According to transition-state theory on ωB97M-V//r2SCAN+rVV10, the reaction F* + HfCl4 → Cl* + HfFCl3 at a full inhibitor layer of aniline (bound by aniline → aniline*; 3.3 per nm²) on a-HfO2 surface covered with fluorine at 6.7 atoms/nm² (surface cell area 1.19 nm², p = 10 Pa) (remark: not checked against measurements; one patch of a glass that a learned potential made; the slab has a lower form; with estimated vibrations) has a log10 of the rate constant of desorption of the gaseous product in s⁻¹ (250 °C) of 13.0.